DFT results

Compound  Space group  System  Method  Remark  Result
H interstitial in 3:1:2 (In:Ga:Zn) amorphous In-Ga-Zn oxide  -  sample #6, 168 atoms  r2SCAN + transition-state theory  a learned potential made the glass; the activation energy is too high, to judge by measurements; the highest saddle's energy is only estimated; corrected for the glass's own relaxation  Ea from an Arrhenius fit of the defect diffusivity over 100–400 °C, charge state +1 1.15 eV; log10 of the diffusion prefactor in cm²/s (charge +1, 100 to 400 °C) -1.8
clean w-ZnO(10-10)  -  etch step COF2(g) → COF (on 1 O and 1 Zn) + F (on 2 Zn) (COF2 breaking its C-F bond), simulation box with 1.34 nm² in-plane area  r2SCAN+rVV10  -  energy of the highest occupied state of the initial slab, referenced to vacuum -5.91 eV; E_LUMO (slab, before reaction, vs. vacuum) -4.68 eV; outward dipole moment of the cell with the products adsorbed, relative to the unreacted surface -0.23 e Å
gaseous InO(OH)  -  name: hydroxooxoindium  B2GP-PLYP-D3(BJ)//ωB97X-D3(BJ)  not checked against measurements  vertical ionization energy 9.63 eV; ionization energy (adiabatic) 9.41 eV; VEA 0.75 eV; adiabatic electron affinity (AEA) 1.26 eV; vertical electron detachment energy of the anion 2.70 eV
gas-phase dissociation AlMe2(NCO) → AlMe2 + NCO  -  -  B2GP-PLYP-D3(BJ)//ωB97X-D3(BJ)  not checked against measurements  BDE at 0 K 5.57 eV
H₂S on a Si(100)-(2×1) slab whose dimer atoms each carry one Br  -  undissociated, 0.85 molecules/nm²  rev-vdW-DF2//r2SCAN+rVV10  not checked against measurements  E_slab+ads − E_slab − E_ads,free -0.17 eV
4H-silicon carbide  -  Au interstitial defect  r2SCAN with HSE06 band edges  a lower state may be missing  lowest stable net charge -1 e
free pair of neutral tellurium and osmium atoms  -  lowest electronic state found, relative to the separated-atom limit  scalar-relativistic ωB97M-V  not checked against measurements; lacks spin-orbit coupling, which matters here  interaction energy at a separation of 2 Å 0.157 eV; interaction energy at a separation of 2.2 Å -2.280 eV
methylated a-SiO₂ slab modeling SiOCH, bearing 2.8 Si-CH₃ groups and 1.4 OH groups per nm²  -  reaction O-H* + Ru(EtCp)(NC4H4) → O-Ru(EtCp)* + pyrrole (Ru(EtCp)(NC4H4) = (ethylcyclopentadienyl)(pyrrolyl)ruthenium) at a full inhibitor layer of (dimethylamino)trimethylsilane (bound by SiMe3(NMe2) + H* → SiC3H9* + C2H7N; 0.7 per nm²), 1.45 nm² supercell, gas pressure 10 Pa  transition-state theory on ωB97M-V//r2SCAN+rVV10  not checked against measurements; from a constrained structure, not a true saddle; one patch of a glass that a learned potential made; the slab may have a lower form; the true top may be higher; with estimated vibrations  log10 of the net rate per site in s⁻¹ at 150 °C, ignoring competing reactions -14.5; log10 of the net rate per site in s⁻¹ at 250 °C, ignoring competing reactions -11.1; log10 of the net rate per site in s⁻¹ at 350 °C, ignoring competing reactions -8.8
cluster of 4 Ni atoms on the bare GaN(10-10) surface  -  most stable configuration found, no reaction with the surface  rev-vdW-DF2  the same calculation in r2SCAN+rVV10 missed its lab check; the program warned about an electronic state  binding energy per atom relative to free atoms (positive = bound) 3.68 eV
an N vacancy near the interface of SiO2 on the polar faces of GaN  -  5.9 Å into the GaN from interface 2, the N face, (000-1), of GaN against SiO2, at a site bonded to 4 Ga  r²SCAN  one site in one model; the same calculation in HSE06 missed its lab check  effective Hubbard correlation energy U of the defect at charge +1 2.48 eV; effective Hubbard correlation energy U of the defect at charge 0 0.16 eV
the gas-phase dissociative electron attachment e⁻ + Si(NMe2)2(OEt) → Si(NMe2)2 + OEt⁻  -  -  PBE0-D3(BJ)//ωB97X-D3(BJ)  not checked against measurements  0 K thermochemical limit for the reaction 1.38 eV
monoclinic hafnium oxide  #14  B at the Hf position  r²SCAN  -  nearest-neighbor B-O distance (charge state +3) 1.40 Å; off-center displacement of B (charge state +3) 1.27 Å; nearest-neighbor B-O distance (charge state 0) 1.37 Å; off-center displacement of B (charge state 0) 1.29 Å